Compound; Case; Method; Remark; Result
adsorbate-free W(110); "band of the antisymmetric C-H stretch of CH2 bonded to C and S (mixed with the antisymmetric C-H stretch of CH3 bonded to C; one mode per cell) at the reacting site after the step EtSH → SEt* + H* (EtSH dissociates at a bond to H), 1.1 nm² cell"; PBEsol; "such values missed their lab check in r2SCAN+rVV10; the product may have lower forms"; harmonic vibrational frequency 3044 cm-1
hydroxylated α-cristobalite SiO2(101) (single silanols, 4.9 OH/nm²); band of the Si-O stretch of OH bonded to Hf and Si (one mode per cell) at the reacting site before the step O-HfCl3* + MeOH → O-HfCl2(OMe)* + HCl (earlier: HfCl4 binds at O-H and loses Cl as HCl), 1.6 nm² cell; r2SCAN+rVV10; "such values missed their lab check in r2SCAN+rVV10; less sure, as it couples to atoms that were held"; "harmonic vibrational frequency 830 cm-1; harmonic frequency ω of the deuterated analog (D for H) 808 cm-1"
bare Ru(0001); "band of the antisymmetric deformation of CH3 bonded to N (mixed with the umbrella of CH3 bonded to N; the higher in wavenumber of 2 such; 2 modes per cell) at the reacting site before the step NMe2* → NMe* + CH3* (earlier: NMe2 is adsorbed alone), 1.0 nm² cell"; rev-vdW-DF2; such values missed their lab check in r2SCAN+rVV10; intensity-weighted mean harmonic frequency 1443 cm-1
bare Ir(111); band of the W-Cl stretch of Cl bonded to W (one mode per cell) at the reacting site after the step WCl5 → WCl4* + Cl*, 1.0 nm² cell; r2SCAN+rVV10; "such values missed their lab check in r2SCAN+rVV10; the product may have lower forms"; harmonic vibrational frequency 371 cm-1
monoclinic ZrO2; C_{O}–Sr_{Zr} pair, charge +2, at a 3-fold site of O, C1 symmetry, local vibrational mode: the highest of 3; RPBE at r2SCAN's lattice; "its lab check passed, but had no case like this; the structure may be metastable in r2SCAN"; harmonic frequency 1272 cm-1
adsorbate-free Mo(110); "band of the bend of SiH bonded to four Mo (the lower in wavenumber of 2 such; one mode per cell) at the reacting site after the step SiH2Cl* → SiH2* + Cl* (earlier: SiH2Cl2 dissociates at its bond to Cl), 1.1 nm² cell"; r2SCAN+rVV10; "such values missed their lab check in r2SCAN+rVV10; the product may have lower forms"; "harmonic vibrational frequency 461 cm-1; harmonic frequency ω of the deuterated analog (D for H) 334 cm-1"
NH2/NH-terminated β-Si3N4(0001) (6.0 NH2 nm⁻², 6.0 NH nm⁻²); band of the Si-N stretch of NH bonded to Hf and Si (one mode per cell) at the reacting site after the step N-H* + Hf(NMe2)4 → N-Hf(NMe2)3* + HNMe2, 1.5 nm² cell; r2SCAN+rVV10; "such values missed their lab check in r2SCAN+rVV10; the product may have lower forms"; harmonic vibrational frequency 892 cm-1
(-111) facet of monoclinic HfO2 hydroxylated to 2.3 terminal and 2.3 bridging OH sites per nm²; "band of the bend of OH bonded to two Hf (the higher in wavenumber of 2 such; 3 modes per cell) at the reacting site before the step O-H* + TiCl4 → O-TiCl3* + HCl, 1.3 nm² cell"; r2SCAN+rVV10; such values missed their lab check in r2SCAN+rVV10; "intensity-weighted mean harmonic frequency 1082 cm-1; harmonic frequency ω of the deuterated analog (D for H) 784 cm-1"